Computed values

With MS1, we obtain for NbAlCo4 [F-43m] (periodic 1/1 multilayer) (remark: doubtful: it includes the strain energy of another functional's geometry) a formation enthalpy of -0.20 eV/atom.

With PET-OMat-S (machine-learned potential), we obtain for TiIr2Cu [P4/mmm] a G_Hill of 101.7 GPa, a polycrystalline Young's modulus (Hill) of 265.8 GPa, an elastic constant C11 of 330.5 GPa, an elastic constant C12 of 149.8 GPa, an elastic constant C13 of 202.2 GPa and an elastic constant C33 of 293.1 GPa.

With DFT (r2SCAN), we obtain for Sc2Ru [P4/mmm] a formation enthalpy of -0.44 eV/atom.

Calculations on NbVC2 [Pmmn] (periodic 2/2 multilayer) with HISS yield a N(E) within ~0.4 eV of EF of 0.331 states/eV per atom.